Calculated properties

hybrid DFT (HSE06) gives LaZnHfAs3 (No. 11) (-1.2% axial strain in the [001] direction) a density of states within about 0.4 eV of the Fermi level of 0.084 states/eV per atom.

LDA+U predicts that C10H24Cu2N4O8 (No. 2) (under an applied pressure of 4 GPa) (remark: not the ground state; doubtful) has a hole mass (harmonic mean over directions) of 2.044 m_e.

MACE-MPA-0 (machine-learned potential) gives Ir3NiSi2 (No. 72) a transverse speed of sound in a polycrystal of 2.463 km/s and an elastic Debye temperature of 336.9 K.

DFT (r2SCAN) predicts that Hf3Ta5N8 (Amm2) has a density of states within about 0.4 eV of the Fermi level of 0.320 states/eV per atom, a shear modulus (Hill average) of 195.7 GPa, a Young's modulus (Hill average) of 488.6 GPa, a Poisson's ratio (Hill average) of 0.248, a longitudinal speed of sound in a polycrystal of 6.298 km/s and a transverse speed of sound in a polycrystal of 3.644 km/s.

HISS gives Ru6Cu2IrCo6 (No. 8) (-0.8% axial strain in the [001] direction) (remark: not the ground state) a density of states within about 0.4 eV of the Fermi level of 0.410 states/eV per atom, a spin polarisation near the Fermi level of -26.32 % and a largest spin moment on one atom of 2.417 μB.

DFT (r2SCAN) gives ScAgS2O8 (C2/m) (remark: doubtful) a hole mass (harmonic mean over directions) of 2.966 m_e.

MS0 gives Ni3P2 (No. 115) a density of states within about 0.2 eV of the Fermi level of 0.676 states/eV per atom.

DFT (PBEsol) gives Co2Pt2NiAl5 (No. 38) a density of states within about 0.2 eV of the Fermi level of 0.504 states/eV per atom, a spin polarisation near the Fermi level of 3.27 % and a largest spin moment on one atom of 0.363 μB.

r2SCAN+D3(BJ) predicts that C11H17NO3 (No. 1) (-0.75% axial strain in the [001] direction) (remark: doubtful) has a hole mass (harmonic mean over directions) of 4.458 m_e.

PET-OMat-S (machine-learned potential) gives Mg4RhPdGe2 (No. 187) a bulk modulus of 82 GPa.

hybrid DFT (HSE06) gives NpSi (No. 11) (+1.5% (100) biaxial strain) a density of states within about 0.4 eV of the Fermi level of 0.624 states/eV per atom and a largest spin moment on one atom of 3.662 μB.

RPA@r2SCAN gives VO2 (I41/amd) an energy relative to the fluorite structure of -217.2 meV/atom.

TASK gives cinnabar-type mercury selenide (No. 154) (under +3.6% shear between [11-20] and [1-100]) a theoretical band gap of 1.40 eV. When unstrained HgSe (F-43m) is measured, the band gap is 0.0 eV (zero-gap material).

r2SCAN+D3(BJ) predicts that AgF2 (silver(II) fluoride) (No. 64) (+1.5% biaxial strain in (010), no Poisson relaxation) has a density of states within about 0.2 eV of the Fermi level of 0.518 states/eV per atom, an energy relative to the unstrained cell of 3.001 meV/atom and a mean in-plane stress, positive in tension of 2.387 GPa.

DFT (r2SCAN) predicts that Ti3Al7 (No. 12) (-3.6% (001) biaxial strain) has a volume of 14.9 Å³ per atom.

DFT (r2SCAN) predicts that RuPd2NiSi4 (No. 6) (-1% axial strain in the [010] direction) has a volume of 13.6 Å³ per atom.